Calculated properties

- BaVO(H$_{2}$PO$_{4}$)(PO$_{4}$)·H$_{2}$O (#14): r2SCAN+U main component V$_{zz}$ of the EFG tensor at Ba -7.77 ×10²¹ V/m², asymmetry parameter η of the Ba EFG tensor 0.78, Ba quadrupolar coupling constant C$_{Q}$ (absolute value) 44.3 MHz, highest-frequency Ba NQR line 24.3 MHz, main component V$_{zz}$ of the EFG tensor at V 4.35 ×10²¹ V/m², asymmetry parameter η of the V EFG tensor 0.16
- Cs$_{2}$CeTm$_{2}$S$_{6}$ (#12): r2SCAN+rVV10 main component V$_{zz}$ of the EFG tensor at Cs -13.8 ×10²¹ V/m², asymmetry parameter η of the Cs EFG tensor 0.01, Cs quadrupolar coupling constant C$_{Q}$ (absolute value) 1.15 MHz, highest-frequency Cs NQR line 0.246 MHz, main component V$_{zz}$ of the EFG tensor at Ce 7.87 ×10²¹ V/m², asymmetry parameter η of the Ce EFG tensor 0.00
- Pd$_{6}$CuAl (#123): DFT-r2SCAN main component V$_{zz}$ of the EFG tensor at Cu 0.07 ×10²¹ V/m², asymmetry parameter η of the Cu EFG tensor 0.00, Cu quadrupolar coupling constant C$_{Q}$ (absolute value) 0.374 MHz, highest-frequency Cu NQR line 0.187 MHz, main component V$_{zz}$ of the EFG tensor at Al -0.04 ×10²¹ V/m²
- SrCo$_{2}$F$_{6}$ (#162): r2SCAN+U main component V$_{zz}$ of the EFG tensor at Sr -3.08 ×10²¹ V/m², asymmetry parameter η of the Sr EFG tensor 0.00, Sr quadrupolar coupling constant C$_{Q}$ (absolute value) 22.7 MHz, highest-frequency Sr NQR line 3.78 MHz, main component V$_{zz}$ of the EFG tensor at Co 9.66 ×10²¹ V/m², asymmetry parameter η of the Co EFG tensor 0.00